Crystal & Symmetry & Theory & Computed E$_{gap}$ [eV] & observed \\
\hline
zinc indium telluride (ZnIn$_2$Te$_4$) & I$\bar{4}$2m & HSE06 & 1.45 & ZnIn2Te4 (I-4): band gap 1.4 eV (indirect, photoconductivity) \\
Rb$_3$AsTe$_4$ & I$\bar{4}$3m & HSE06 & 1.02 & - \\
Ra$_2$YInO$_5$ & Ima2 & HSE06 & 3.14 & - \\
BaAg2SiS4 & I222 & HSE06 & 1.94 & BaAg2SiS4 (tetragonal, I-42m): band gap 2.2 eV \\
magnesium metasilicate ilmenite & - & DD-r2SCANH & 10.26 & MgSiO3 (enstatite, Pbca): band gap 8.8 eV (300 K, normal-incidence specular reflectance) \\
bismuth oxide (Bi$_2$O$_3$) & P4/nmm & HSE06+D3 & 1.03 & Bi2O3 (tetragonal): band gap 2.78 eV \\
Cu$_3$Mn$_4$IrO$_{12}$ & R$\bar{3}$ & r2SCAN & 0.00 & - \\
Ca15Sc2P3 & R-3m & r2SCAN & 0.00 & - \\